First-principles data

Calculations on the reaction 3 Mo(PF3)6(g) + 1/2 Si2H6(g) → Mo3Si(s) + 18 PF3(g) + 3/2 H2(g) with ωB97M(2) with measured sublimation enthalpies and rev-vdW-DF2's formation energy of the solid (remark: the same calculation in ωB97M-V missed its lab check) yield a reaction enthalpy at 298 K of 7.50 eV. Calculations on the reaction Ir(EtCp)(cod)(g) + 27/8 HCHO(g) → Ir(s) + 21/8 cyclo[C(CHCH3)CHCHCHCH](g) + 27/8 H2O(g) (cod: 1,5-cyclooctadiene) with CCSD(T) with measured sublimation enthalpies yield a reaction enthalpy at 298 K of -1.02 eV. With ωB97M(2) with measured sublimation enthalpies, we obtain for the reaction Rh(CH2CHCH2)3(g) + 3/2 H2(g) → Rh(s) + 3 CH3CHCH2(g) (remark: the same calculation in ωB97M-V missed its lab check) a reaction enthalpy at 298 K of -1.75 eV. Calculations on the reaction RuCl2(CO)3(g) + H2O(g) → Ru(s) + 3 CO(g) + 1/2 O2(g) + 2 HCl(g) with ωB97M(2) with measured sublimation enthalpies (remark: the same calculation in ωB97M-V missed its lab check) yield a reaction enthalpy at 298 K of 3.75 eV. Calculations on the reaction Nb(CH3O)5(g) + 2 SiH3N(CH3)2(g) → NbSi2(s) + 2 CH3NCH2(g) + 5 CO(g) + 23/2 H2(g) with ωB97M(2) with measured sublimation enthalpies and rev-vdW-DF2's formation energy of the solid (remark: the same calculation in ωB97M-V missed its lab check) yield a reaction enthalpy at 298 K of 8.61 eV. With CCSD(T) with measured sublimation enthalpies, we obtain for the reaction Mo((CH3)3CN)2Cl2(g) + 3 H2(g) → Mo(s) + 2 CH3CN(g) + 4 CH4(g) + 2 HCl(g) a reaction enthalpy at 298 K of 0.24 eV. Calculations on the reaction 3 Ir(EtCp)(cod)(g) + 10 SiH3Cl(g) → Ir3Si5(s) + 3 cyclo[C(CHCH3)CHCHCHCH](g) + 3 CHCCCH(g) + 5 SiCl2(g) + 6 C2H2(g) + 51/2 H2(g) (cod: 1,5-cyclooctadiene) with CCSD(T) with measured sublimation enthalpies and rev-vdW-DF2's formation energy of the solid yield a reaction enthalpy at 298 K of 31.42 eV. With CCSD(T) with measured sublimation enthalpies and rev-vdW-DF2's formation energy of the solid, we obtain for the net deposition reaction RuH2(PF3)4 (g) + 6 Al(C2H5)3 (g) -> RuAl6 (s) + 4 PF3 (g) + 18 C2H4 (g) + 10 H2 (g) a reaction enthalpy at 298 K of 13.75 eV. Calculations on the reaction RhCp(CO)2(g) + 3/2 SiH2Cl2(g) → RhSi(s) + CpH(g) + 1/2 SiCl2(g) + 2 CO(g) + 2 HCl(g) with CCSD(T) with measured sublimation enthalpies and rev-vdW-DF2's formation energy of the solid yield a reaction enthalpy at 298 K of 1.19 eV. With ωB97M(2) with measured sublimation enthalpies and rev-vdW-DF2's formation energy of the solid, we obtain for the reaction Ti(N(CH3)2)3Cp(g) + Si2Cl6(g) + 4 H2(g) → TiSi2(s) + 3 CH3NCH2(g) + 5/2 C2H4(g) + 6 HCl(g) (remark: the same calculation in ωB97M-V missed its lab check) a reaction enthalpy at 298 K of 7.89 eV. Calculations on the net deposition reaction MoBr4 (g) + 4 SiH3N(CH3)2 (g) -> MoSi2 (s) + 4 HN(CH3)2 (g) + 2 SiBr2 (g) + 4 H2 (g) with ωB97M-V with measured sublimation enthalpies and rev-vdW-DF2's formation energy of the solid (remark: this method missed its lab check) yield a reaction enthalpy at 298 K of -0.85 eV.